First-principles data

When a junction of two bcc W(110) electrodes separated by H at 12.3 atoms per nm² (lower layer first, close-packed rows parallel) is calculated with GGA-PBEsol (remark: the same calculation in r2SCAN missed its lab check; an idealized interface; a lower structure may exist), the minimum work of separation is 5.06 J/m2.